Li2W2O7 (P-1), electrons | HSE06 + SOC (remark: The electrons are so heavy that they may hop rather than move in bands, which the calculation assumes) | thermopower S with 1e+18 carriers/cm³ at 600 K: -756 uV/K | thermopower S with 1e+19 carriers/cm³ at 600 K: -558 uV/K | thermopower S with 1e+20 carriers/cm³ at 600 K: -359 uV/K | thermopower S with 1e+21 carriers/cm³ at 600 K: -160 uV/K